Simulation summary

When an Au_{Ni} center (site 3 of 3) in hexagonal CrNi7 (space group P-6m2, No. 187) (sublattice concentration 1/21) is calculated with HISS (remark: doubtful: the cells may be in different spin or electronic states, so their differences needn't come from the stated change), the total spin moment ms of the cell is 29.52 Bohr magnetons. We ran r2SCAN+D3(BJ)-ATM on a P_{S} center (site 2 of 6) in a sheet of W4MoS6Te4 (sublattice concentration 1/18) and found that its total spin moment ms of the cell is 1 Bohr magnetons and its largest local spin magnetic moment μ_spin is 0.193 Bohr magnetons. We ran BEEF-vdW on a H_{i}[0] center in trigonal BaCu2GeS4 (space group P3121, No. 152) (simulation box of 24 atoms) and found that its total spin moment ms of the cell is 0.918 Bohr magnetons and its largest local spin magnetic moment μ_spin is 0.170 Bohr magnetons. When a Ni_{Al} center in delafossite AgAlO2 (space group R-3m, No. 166) (sublattice concentration 1/7) is calculated with DFT (PBEsol), the total spin moment ms of the cell is 1.001 Bohr magnetons and the largest local spin magnetic moment μ_spin is 0.759 Bohr magnetons.